RPBE run on interfacial diffusion of In at the Ir(111)/α-quartz SiO2(0001) coincidence interface with O termination, lattices matched 13:4 by surface cells, in-plane rotation 13.9°, SiO2 lattice strained to fit by -0.4% and -0.4% (remark: the same calculation in r2SCAN missed its lab check; an idealized interface) finished: energy of the substitutional In above the most stable state of In there = 0.01 eV, energy of the pair of substitutional In and a vacancy on Ir sites above the most stable state of In there = 0.00 eV
DFT-PBEsol run on In diffusion along the coincidence interface of Ir(111) with Ti-terminated TiN(111), matched at 16:13 surface cells, rotated by 13.9°, TiN strained by 0.8% and 0.8% (remark: the same calculation in r2SCAN missed its lab check; an idealized interface) finished: energy of the substitutional In above the most stable state of In there = 0.00 eV